Computed values

Compound & Space group & Case & Functional & Remark & Result \\
\hline
PbTe$_2$ & I4/mcm & - & PBEsol & - & formation enthalpy -0.19 eV/atom \\
TaFe$_2$Pt(100) surface & I$\bar{4}$m2 & 7.4 Å slab & optB88-vdW & - & density of electronic states g(E) within roughly 0.2 eV on either side of the Fermi level 1.172 states/eV per atom; spin polarization near the Fermi level -41.06 %; maximum atom-resolved spin moment 2.760 μ_B \\
PdAu$_2$Cu$_4$Sn$_5$ & P3m1 & Ni incorporated on the Cu sublattice (site 1 of 4), substitution level 1/12 & HSE06 & - & density of electronic states g(E) within roughly 0.4 eV on either side of the Fermi level 0.341 states/eV per atom \\
Li3PTe4 & Pmn21 & - & PBEsol & - & atomic volume 28.5 Å³/atom \\
MgAg$_3$Zn$_3$ & - & (0001) slab, ~9 Å thick, indexed on the ordered crystal's axes & optPBE-vdW & - & density of electronic states g(E) within roughly 0.2 eV on either side of the Fermi level 0.406 states/eV per atom \\
Fe$_{13}$Si$_3$ & Pm$\bar{3}$m & - & PBEsol+DMFT & - & largest long-lived d-shell local moment in the paramagnetic state 2.207 μ_B; largest instantaneous d-shell magnetic moment 2.528 μ_B \\
Rh$_3$Zn & I4/mmm & Hg incorporated on the Zn sublattice, substitution level 1/8 & mBEEF & doubtful: it includes the strain energy of another functional's geometry & ΔE$_{sub}$ 1.67 eV \\
NiAgCu$_4$Al$_2$ & R3m & - & r²SCAN+rVV10 & - & density of electronic states g(E) within roughly 0.4 eV on either side of the Fermi level 0.284 states/eV per atom \\
Y3Sb2Te & P-3m1 & (11-20) surface, 8.6 Å film & r²SCAN+D3(BJ)-ATM & - & density of electronic states g(E) within roughly 0.2 eV on either side of the Fermi level 0.502 states/eV per atom \\
CaGa$_2$SiN$_4$(100) surface & I$\bar{4}$2m & 4.9 Å slab & HSE06 & - & average nearest-neighbor distance 1.883 Å; film thickness t from the outermost nuclear positions 4.199 Å; minimum interatomic distance 1.723 Å \\
CuAl5 & P-3m1 & Au substituting for Cu, 1 in 4 & r2SCAN & - & a 2.826 Å; c-axis length 13.28 Å; ⟨d⟩ from the doped site to its 12 NNs 2.741 Å; volume change per atom 1.641 % \\
Co$_4$Zn(101) surface & I4/m & 8.9 Å slab & HSE06 & doubtful: it includes the strain energy of another functional's geometry & specific surface energy 1.80 J/m^2 \\